Calculated properties

We ran the study of adsorption in HSE06 (starting from r2SCAN's structures) on the (100) surface plane of gadolinium aluminum oxide (Gd₃AlO) in Pm3̄m and found that its adsorption energy of CO by HSE06 is -3.30 eV.
When the (0001) surface plane of Bi₂Ge₂Se₅ in P3̄m1 is calculated with the study of adsorption in HSE06 (starting from r2SCAN's structures), the adsorption energy of CO by HSE06 is 0.03 eV.
We ran the study of adsorption in HSE06 (starting from r2SCAN+rVV10's structures) on the (101) surface plane of bismuth indium telluride (BiInTe₃) in P2₁/m and found that its adsorption energy of CO by HSE06 is 0.09 eV.
When the (111) surface plane of zirconium palladium nitride (Zr₄Pd₂N) in Fd3̄m is calculated with the study of adsorption in HSE06 (starting from r2SCAN's structures), the adsorption energy of CO by HSE06 is -3.24 eV.
When the (001) surface of Ag2InGaO4 in P2/m (slab: large) is calculated with the study of adsorption in HSE06 (starting from r2SCAN's structures) (remark: at this coverage), the adsorption energy of CO by HSE06 is -1.04 eV.
When the (112̄0) surface plane of ordered Ga₀.₅Al₀.₅Sb in R3m is calculated with the study of adsorption in HSE06 (starting from r2SCAN's structures), the adsorption energy of CO by HSE06 is -0.53 eV.
We ran the study of adsorption in HSE06 (starting from r2SCAN+rVV10's structures) on the (0001) surface plane of bismuth magnesium telluride (Bi₂MgTe₄) in R3̄m and found that its adsorption energy of CO by HSE06 is 0.01 eV.
We ran the study of adsorption in HSE06 (starting from r2SCAN+rVV10's structures) on the (102) surface of Ag2ZnSnTe4 in I-42m (slab: large) and found that its adsorption energy of CO by HSE06 is -0.16 eV.
We ran the study of adsorption in HSE06 (starting from r2SCAN's structures) on the (001) surface of Sr2Pt7AlP3 in I-4m2 and found that its adsorption energy of CO by HSE06 is -1.412 eV.
When the (010) surface plane of ε-oxovanadium(V) phosphate in Cc is calculated with the study of adsorption in HSE06 (starting from r2SCAN's structures), the adsorption energy of CO by HSE06 is -0.75 eV.
We ran the study of adsorption in HSE06 (starting from r2SCAN+rVV10's structures) on the (110) surface plane of chalcopyrite lithium gallium ditelluride and found that its adsorption energy of CO by HSE06 is -0.30 eV.
We ran the study of adsorption in HSE06 (starting from r2SCAN's structures) on the (010) surface plane of MgSnAsP in Cc (slab: large) and found that its adsorption energy of CO by HSE06 is -0.54 eV.